Calculated properties

amorphous In<sub>2</sub>O<sub>3</sub> (a-In<sub>2</sub>O<sub>3</sub>), O atom (bonded to 4 In; 3.50 Å from the defect) at interstitial H (charge +1; as a hydroxyl; nearest metals In at 2.7 Å, In at 2.7 Å, In at 2.7 Å, In at 2.8 Å and In at 2.9 Å); r²SCAN (remark: not checked against measurements; a learned potential made the glass; without the cell's charged background, about 0.2 eV higher per unit of positive charge; with the core hole its sign may differ); initial-state O 1s binding-energy shift (relative to its element's mean in the defect-free film): 0.47 eV; initial-state O 1s binding-energy shift (relative to the same atom without the defect): 0.06 eV